Calculations on a substitutional In impurity at the Ni site in sederholmite (nickel monoselenide) (1 in 16) with PW91 (remark: doubtful: it includes the strain energy of another functional's geometry) yield a ΔE_sub of 0.7 eV. With LDA, we obtain for a substitutional Ag impurity at the Li site in beta-lithium aluminide (1 in 16) (remark: doubtful: it includes the strain energy of another functional's geometry) a ΔE_sub of 0.4 eV. Calculations on a substitutional Ti impurity at the Mo site in ordered W0.5Mo0.5N (Pmc21, No. 26) (1 in 8) with r²SCAN yield a ΔE_sub of -2.5 eV. Calculations on a substitutional Zr impurity at the Ta site in intermetallic YTaW4 (F-43m, No. 216) (1 in 4) with GGA-PBE (remark: doubtful: it includes the strain energy of another functional's geometry) yield a ΔE_sub of -0.4 eV. Calculations on substitutional Nb in bcc elemental tantalum (1 in 32) with MACE-MPA-0 (machine-learned potential) yield a ΔE_sub of 0.0 eV. Calculations on V substituting for Mn in β-MnO2 (P42/mnm) (1 in 8) with GGA-PBEsol yield a ΔE_sub of -2.3 eV. With AM05, we obtain for Pb substituting for In in InGa2PAs2 (P3m1) (1 in 4) (remark: doubtful: it includes the strain energy of another functional's geometry) a ΔE_sub of 1.4 eV. With PET-OMAD-S+D3(BJ) (machine-learned potential), we obtain for a substitutional Zn impurity at the Cd site in CdTeMoO6 (P-421m, No. 113) (1 in 4) a ΔE_sub of -0.5 eV. With GGA-PBE, we obtain for a substitutional Sn impurity at the Sb site (next to 1 Ga and 3 In) in In2GaAsSb2 (P3m1, No. 156) (1 in 8) (remark: doubtful: it includes the strain energy of another functional's geometry) a ΔE_sub of 0.7 eV. Calculations on P substituting for O (next to 2 Al and 2 Sc) in ScAlO3 (R32) (1 in 24) with GGA-PBE yield a ΔE_sub of 9.0 eV. Calculations on a substitutional Bi impurity at the Sn site in SnSSe (I41md, No. 109) (1 in 8) with r²SCAN yield a ΔE_sub of 1.1 eV. Calculations on a substitutional Se impurity at the As site (next to 6 Na and 3 Sr) in NaSrAs (sodium strontium arsenide) (P-62m, No. 189) (1 in 9) with GGA-PBEsol yield a ΔE_sub of -0.4 eV. Calculations on a substitutional C impurity at the N site (site 2 of 4) in ordered Si0.5Ge1.5N2O (P1, No. 1) (1 in 12) with GGA-PBE yield a ΔE_sub of 2.8 eV. Calculations on Te substituting for I in InI (Cmcm) (1 in 12) with LDA yield a ΔE_sub of 1.4 eV. Calculations on a substitutional Ga impurity at the Co site (site 3 of 3) in Co3NiB2 (cobalt nickel boride) (Cmmm, No. 65) (1 in 18) with GGA-PBEsol yield a ΔE_sub of 0.1 eV. With vdW-DF-C09, we obtain for a substitutional Fe impurity at the Mo site (next to 6 Te) in ordered MoS0.5Se0.5Te (P3m1, No. 156) (1 in 8) (remark: doubtful: it includes the strain energy of another functional's geometry) a ΔE_sub of 1.6 eV.